Calculated properties

Formula, Space group, Case, Functional, Remark, Result
reaction Al(CH3)3* → Al(CH3)2* + CH3* on Al-terminated RuAl(100) precovered with 3.1 (Cp) per nm², -, in-plane cell area 1.61 nm², harmonic transition-state theory on r2SCAN+rVV10//rev-vdW-DF2, "the same calculation in rev-vdW-DF2 missed its lab check on clean surfaces' barriers; an adsorbed state may be short-lived; the barrier may be far too high, as the path may not begin at the reactant's lowest pose", "common logarithm of the rate constant of the back reaction in s⁻¹ per site, at 300 °C and unit coverages -2.7"
ferroelectric orthorhombic hafnia, -, "complex of zirconium on the hafnium site and zirconium on the hafnium site, charge -1, spin 1/2, about C1 symmetry, nucleus: Zr with 7 O at 2.08 to 2.27 Å, part of the defect and with the most spin", r2SCAN on HSE06 geometries, not checked against measurements; the electron may be partly the host's own, quadrupole interaction constant eQV_zz/h for zirconium-91 26.1 MHz
slab of GaN with Si3N4-covered polar faces, -, N atom (bonded to 3 Si at 1.72 to 1.73 Å; 2.8 Å from the defect's centre; 3.5 Å into the amorphous Si3N4 from the interface at the Ga face (0001) of GaN) at an N vacancy (charge +3; 5.1 Å into the amorphous Si3N4 from the interface at the Ga face (0001) of GaN) in a stack, PBEsol ΔSCF on HSE06 geometries, atoms' shifts narrowly missed their lab check; one small model of the interface; includes a wider rearrangement of the stack; a lower structure may be missing, change in the same atom's N 1s binding energy on introducing the defect 1.04 eV; N 1s initial-state shift referenced to the same atom without the defect 1.14 eV; final-state contribution to the N 1s core-level shift relative to the same atom without the defect -0.10 eV
H/Si(110) at a coverage of one H on every top-layer Si atom, -, "etch step (*Si)(*SiH)2Si(OCH3) + HCl(g) → (*Si)(*SiH)SiCl(OCH3) + *SiH2 (HCl breaking the Si-Si chain bond), simulation cell of 1.25 nm²", HSE06-D3(BJ)//r2SCAN+rVV10, r2SCAN+rVV10 missed its lab check on barriers, "intrinsic activation barrier (referenced to the adsorbed reactants) 1.70 eV; energy of the transition state with respect to the infinitely separated reactants 1.45 eV; reverse barrier height 1.19 eV; effective activation energy E_a,eff (greatest rise from any state to any later state) 1.70 eV"
orthorhombic Ni2Si (dinickel silicide), "Pnma, orthorhombic", "vacancy-mediated migration of lithium, Ni sublattice, paired with V_Ni, lattice parameters b < a < c", RPBE on r2SCAN geometries, the same calculation in r2SCAN missed its lab check, Q at fixed vacancy concentration 1.11 eV
"AlH(CH3)2I* → AlH(CH3)2* + I* step on a η2-CuAl(001) slab with Al/Cu termination, Miller indices referred to axes b < c < a", -, -, harmonic transition-state theory on optB88-vdW//rev-vdW-DF2, the same calculation in rev-vdW-DF2 missed its lab check on barriers, "log10 k_fwd (s⁻¹) at 200 °C 7.8; log10 k_fwd (s⁻¹) at 300 °C 8.6; log10 k_fwd (s⁻¹) at 400 °C 9.1; common logarithm of the rate constant of the back reaction in s⁻¹ per site, at 300 °C and unit coverages 8.2"
an extra Y atom in amorphous Ta3N5, -, "charge +3, mean over cells", r²SCAN, not checked against measurements; a learned potential made the glass; a lower path may be missing, migration barrier over 10 Å from the lowest-energy site 4.76 eV
Si diffusion along the fcc Rh Σ3[1-10](112) STGB, -, -, GGA-PBEsol, the same calculation in r2SCAN missed its lab check, segregation energy from the energetically most favorable site in bulk rhodium (negative if exothermic) -0.42 eV